cubic Ta in Im3̄m, cubic, ruthenium atoms randomly occupying tantalum lattice sites, 3.0 defects per 100 lattice sites, static lattice, directionally averaged; PBEsol + Kubo-Greenwood; residual resistivity ρ0 5.5 micro-ohm cm; residual electrical resistivity normalized by defect concentration 1.8 μΩ cm per % of sites
Al in Fm-3m, randomly placed Ge atoms on Al sites, 25.0 per 100 lattice sites, atoms at rest, averaged over directions; r²SCAN + Kubo-Greenwood on PBEsol geometries; residual resistivity ρ0 12.3 micro-ohm cm; residual electrical resistivity normalized by defect concentration 0.49 μΩ cm per % of sites
cubic Rh in Fm3̄m, cubic, silver atoms randomly occupying rhodium lattice sites, 5.8 defects per 100 lattice sites, static lattice, directionally averaged; r²SCAN + Kubo-Greenwood on PBEsol geometries; residual resistivity ρ0 13.3 micro-ohm cm; residual electrical resistivity normalized by defect concentration 2.3 μΩ cm per % of sites
cubic W in Im3̄m, cubic, argon atoms randomly occupying tungsten lattice sites, 6.0 defects per 100 lattice sites, static lattice, directionally averaged; LDA + Kubo-Greenwood on PBEsol geometries (remark: spin-orbit coupling, which is left out, would probably raise it); residual resistivity ρ0 67.4 micro-ohm cm; residual electrical resistivity normalized by defect concentration 11 μΩ cm per % of sites
cubic Ir in Fm3̄m, cubic, palladium atoms randomly occupying iridium lattice sites, 2.9 defects per 100 lattice sites, static lattice, directionally averaged; LDA + Kubo-Greenwood on PBEsol geometries (remark: spin-orbit coupling, which is left out, would probably raise it); residual resistivity ρ0 3.9 micro-ohm cm; residual electrical resistivity normalized by defect concentration 1.4 μΩ cm per % of sites
non-crystalline Ir₃₅Ti₆₅, rapidly cooled from the melt, vibrations excluded; PBEsol + Kubo-Greenwood (remark: the same calculation in r2SCAN missed its lab check on glasses; a learned potential made the glass); residual resistivity ρ0 162 micro-ohm cm
non-crystalline Ru₇₂Ta₁₈N₁₀, rapidly cooled from the melt, vibrations excluded; PBEsol + Kubo-Greenwood (remark: the same calculation in r2SCAN missed its lab check on glasses; a learned potential made the glass); residual resistivity ρ0 121 micro-ohm cm
Mo in Im-3m, randomly placed Re atoms on Mo sites, 6.0 per 100 lattice sites, atoms at rest, averaged over directions; r²SCAN + Kubo-Greenwood on PBEsol geometries (remark: spin-orbit coupling, which is left out, would probably raise it); residual resistivity ρ0 1.3 micro-ohm cm; residual electrical resistivity normalized by defect concentration 0.22 μΩ cm per % of sites
CuAl2 in I4/mcm, randomly placed Hf atoms on Al sites, 11.9 per 100 lattice sites, or 18% of the Al sites, atoms at rest, averaged over directions; PBEsol + Kubo-Greenwood; residual resistivity ρ0 97.5 micro-ohm cm; residual electrical resistivity normalized by defect concentration 8.2 μΩ cm per % of sites
Al3Sc in Pm-3m, randomly placed interstitial F atoms, 5.8 per 100 lattice sites, atoms at rest, averaged over directions; PBEsol + Kubo-Greenwood (remark: not checked against measurements; the interstitials may not be on their most stable site); residual resistivity ρ0 66.8 micro-ohm cm; residual electrical resistivity normalized by defect concentration 12 μΩ cm per % of sites
hexagonal Ru in P6₃/mmc, hexagonal, sulfur atoms randomly occupying ruthenium lattice sites, 3.1 defects per 100 lattice sites, static lattice, directionally averaged; PBEsol + Kubo-Greenwood; residual resistivity ρ0 27.3 micro-ohm cm; residual electrical resistivity normalized by defect concentration 8.7 μΩ cm per % of sites
non-crystalline Ti₃₀Si₄₅C₂₅, rapidly cooled from the melt, vibrations excluded; PBEsol + Kubo-Greenwood (remark: the same calculation in r2SCAN missed its lab check on glasses; glasses richer in Si come out far too low; some light atoms bonded to each other; not fully relaxed; a learned potential made the glass); residual resistivity ρ0 187 micro-ohm cm
amorphous Ti48B12N40, melt-quenched, atoms at rest; PBEsol + Kubo-Greenwood (remark: the same calculation in r2SCAN missed its lab check on glasses; some light atoms bonded to each other; a learned potential made the glass); residual resistivity ρ0 261 micro-ohm cm
cubic intermetallic Ni₃Al in Pm3̄m, cubic, randomly located nickel vacancy defects (V_Ni), defects on 5.8 out of 100 sites in the crystal or 8% of nickel positions, ferromagnetic start, no atomic motion, orientational average, majority and minority spins conducting in parallel; r²SCAN + Kubo-Greenwood on PBEsol geometries (remark: the extrapolation to zero broadening is over 20% unsure; spin mixing could raise it; spin-orbit coupling, which is left out, would probably raise it; any ferromagnetism of this host is weak, and may not be real; this functional tends to overestimate metals' moments); residual resistivity ρ0 38.7 micro-ohm cm; residual electrical resistivity normalized by defect concentration 6.7 μΩ cm per % of sites
non-crystalline Ti₄₈C₁₂N₄₀, rapidly cooled from the melt, vibrations excluded; PBEsol + Kubo-Greenwood (remark: the same calculation in r2SCAN missed its lab check on glasses; some light atoms bonded to each other; a learned potential made the glass); residual resistivity ρ0 279 micro-ohm cm
cubic intermetallic NiAl in Pm3̄m, cubic, ruthenium atoms randomly occupying nickel lattice sites, mean over directions with stationary atoms, defect-to-lattice-site ratio 6.1:100, or 12% of the nickel positions; PBEsol + Kubo-Greenwood; residual resistivity ρ0 28.7 micro-ohm cm; residual electrical resistivity normalized by defect concentration 4.7 μΩ cm per % of sites